Calculated properties

formula	case	theory	remark	quadrupole coupling C_Q of ⁶⁷Zn [MHz]
amorphous Ga-Zn oxide (Ga:Zn = 1:5)	Zn atom (bonded to 4 O; 3.02 Å from the defect) at an O vacancy holding two H (charge +2; as one H on metal and a hydroxyl; the missing O was bonded to 4 Zn; nearest metals Zn at 1.9 Å, Zn at 2.0 Å, Zn at 2.4 Å, Zn at 2.7 Å and Zn at 3.5 Å)	LAK on r²SCAN geometries	such values missed their lab check; a learned potential made the glass	17.8